First-principles data

gas-phase reaction Al(OtBu)3 + NH3 → Al(NH2)(OtBu)2 + tBuOH by ωB97M-V//PBE0-D3(BJ) (remark: not checked against measurements; the saddle lies below the separated products; the reactants first form a complex; the barrier from the reactants' complex may be much higher) -> one-step activation enthalpy at 298 K relative to the separated reactants -34.5 kJ mol⁻¹, ΔG‡ (298 K, 1 bar), one step, relative to separated reactants 11 kJ mol⁻¹, ΔG‡ (500 K, 1 bar), one step, relative to separated reactants 42 kJ mol⁻¹, ΔG‡ (700 K, 1 bar), one step, relative to separated reactants 72 kJ mol⁻¹
gas-phase reaction Ta(iBu)Cl4 → TaHCl4 + Me2C=CH2 by r²SCAN-D4//PBE0-D3(BJ) (remark: not checked against measurements; the saddle lies below the separated products) -> one-step activation enthalpy at 298 K 80.0 kJ mol⁻¹